TiNbAlC in P-6m2, #187, +0.5% (0001) biaxial strain
functional: DFT-PBEsol
lattice constant a: 3.065 Å
lattice constant c: 13.75 Å
density: 5.336 g/cm³
mean distance to the nearest neighbour: 2.306 Å
shortest distance from Nb to its first shell of neighbours: 2.179 Å
longest distance from Nb to its first shell of neighbours: 2.179 Å

Cd2HgTe3 in P3m1
functional: DFT-PBE
lattice constant a: 4.678 Å
lattice constant c: 11.44 Å
density: 6.188 g/cm³
mean distance to the nearest neighbour: 2.860 Å